{"compound": "BaRhSiN", "space_group": "P4/nmm", "method": "r2SCAN", "DOS(E_F) [per eV per atom]": 0.083}
{"compound": "Ge1 Te3 Yb1", "space_group": "P-31m", "method": "r²SCAN+rVV10", "DOS(E_F) [per eV per atom]": 0.87}
{"compound": "Bi2 C1 Ti4", "space_group": "Pbam", "method": "r2SCAN", "DOS(E_F) [per eV per atom]": 0.70}
{"compound": "Pt2 Sr1 Zn2", "space_group": "P4/nmm", "method": "r2SCAN", "DOS(E_F) [per eV per atom]": 0.31}
{"compound": "Ge1 La2 Ni1", "space_group": "P21/m", "method": "r2SCAN", "DOS(E_F) [per eV per atom]": 0.77}
{"compound": "Al1 Zn2", "space_group": "P-3m1", "method": "r2SCAN", "DOS(E_F) [per eV per atom]": 0.24}
{"compound": "Ni1 Pt5 Zn6", "space_group": "P2/m", "method": "r2SCAN", "DOS(E_F) [per eV per atom]": 0.23}
{"compound": "CoO2", "space_group": "Pbcn", "method": "r²SCAN+U", "DOS(E_F) [per eV per atom]": 0.11}
{"compound": "Ni2Pd", "space_group": "Pnma", "method": "r2SCAN", "DOS(E_F) [per eV per atom]": 1.04}
{"compound": "Pd1 S3 Sn4", "space_group": "Pm", "method": "r²SCAN+rVV10", "DOS(E_F) [per eV per atom]": 0.16}
{"compound": "Mg1 Ni1 Rh2", "space_group": "I-4m2", "method": "r2SCAN", "DOS(E_F) [per eV per atom]": 0.91}
{"compound": "Sn3 Y3 Zn1", "space_group": "C2/m", "method": "r2SCAN", "DOS(E_F) [per eV per atom]": 0.47}